First-principles data

Calculations on orthorhombic HfAs2 (hafnium diarsenide) [No. 62] with r²SCAN with spin-orbit coupling yield a r2SCAN momentum separation of the Weyl points (WPs) lying closest to EF of 0.00 Å⁻¹.